Computed values

compound & space group & method & IP [eV] \\
\hline
Al$_2$N$_4$SnZn(102) surface & I-42m, No. 121 & r²SCAN & 5.08 \\